a (1 1 0)-oriented full-Heusler VMn2Si surface (thickness t = 5.9 Å) was studied in PBEsol (remark: doubtful), where its density of electronic states g(E) within roughly 0.2 eV on either side of the Fermi level equals 0.894 states/eV per atom, its spin polarisation in the vicinity of the Fermi level equals -35.22 % and its max. atomic spin moment m_s equals 1.705 Bohr magnetons. Within MACE-MPA-0+D3(BJ) (machine-learned potential), a (1 0 0)-oriented Cu3In2AlO6 surface in C2/m (thickness t = 21.4 Å) is found to have a surface formation energy of 1.92 J m⁻². The (101) surface of AgO in P42/mmc (8.3 Å film) was studied in PBEsol, where its density of electronic states g(E) within roughly 0.2 eV on either side of the Fermi level equals 0.580 states/eV per atom. a (1 0 0)-oriented Ag2NiSn surface in Pmn21 (thickness t = 4.6 Å) was studied in PBEsol, where its surface formation energy equals 0.92 J m⁻². a (0001)-oriented hcp cobalt surface (thickness t = 7.9 Å) was studied in EAM (force field), where its surface formation energy equals 1.97 J m⁻². Experiment gives Co (β (HCP), P63/mmc) a mean surface energy of 2.1 J/m². Within r2SCAN, a (0001)-oriented Tl6TeO6 surface in R-3 (thickness t = 3.7 Å) is found to have a theoretical bandgap of 3.76 eV. Within PBE+D3(BJ), a neutral indium-site vacancy (site 1 of 4) in In4TeSeS2 in P3m1 (32-atom supercell) (remark: doubtful) is found to have a total magnetic moment per cell of 0.112 Bohr magnetons and a max. atomic spin moment m_s of 0.028 Bohr magnetons. Within LDA, a (0 1 0)-oriented Fe3CoPdNi surface in Amm2 (thickness t = 5.3 Å) is found to have a surface formation energy of 2.78 J m⁻². SrSnMoO6 in P312 was studied in PBEsol, where its a equals 5.331 Å, its cell parameter along the c axis equals 5.246 Å, its density equals 5.123 g/cc, its ⟨d_NN⟩ equals 2.008 Å and its minimum interatomic distance equals 1.924 Å. Within PBE, a 2D form of In3Al2GaSe6 (remark: doubtful: it includes the strain energy of another functional's geometry) is found to have a ΔE_mix vs. isostructural 2D InGaSe2 and 2D InAlSe2 of -8.678 meV per atom. The (11-20) surface of ilmenite-type MgSnO3 in R-3 (5.3 Å film) was studied in revPBE+D3(BJ), where its electron affinity χ equals 4.49 eV. Within PET-OMat-S (machine-learned potential), Pd6Te5Se in R32 is found to have a bulk modulus of 93 GPa. The (001) surface of InScO3 in C2/m (19.9 Å film) was studied in PBE, where its ionization potential equals 6.37 eV. Within PW91, a (10-10)-oriented hexagonal gallium(III) nitride surface (thickness t = 11.2 Å) is found to have an ionization potential of 5.76 eV. Experimentally, GaN (P63mc) has an ionisation energy of 7.5 eV (p-type; sum of electron affinity and band gap). Sn3PbTe4 in Pm-3m was studied in r2SCAN+rVV10, where its Hill shear modulus equals 30.48 GPa, its Young's modulus (Voigt–Reuss–Hill average) equals 74.96 GPa, its energy of mixing ΔE_mix (reference states: SnTe and PbTe, both in space group Fm-3m) equals 5.646 meV per atom, its Voigt-Reuss-Hill Poisson ratio ν_VRH equals 0.230, its longitudinal sound speed in the polycrystalline material equals 3.551 km/s and its polycrystalline transverse sound velocity equals 2.103 km/s. a (1 0 0)-oriented In3AsSb2 surface in I-4m2 (thickness t = 4.5 Å) was studied in PBEsol, where its theoretical minimum vertical band gap equals 0.858 eV.